[ωB97X-D3(BJ)] SiH2I2 + SiF4 → SiHFI2 + SiHF3 ligand-exchange transition state in the gas phase, singlet-state reaction: Si-H distance (forming bond) = 1.61 Å, Si-H Mayer bond order (forming bond) = 0.53
[B3LYP-D4/C-PCM] intermediate in the aqueous cleavage of the Si-H bond of SiH(SiH3)2-H (a cluster model of silicon) by HF, 2 further explicit waters, etchant at 1 mol/L, associative path; at this point: adduct: Si-H distance (bond to the leaving group) = 1.504 Å, Si-F distance (new bond) = 1.779 Å, angle between the new bond and the bond to the leaving group = 90 degrees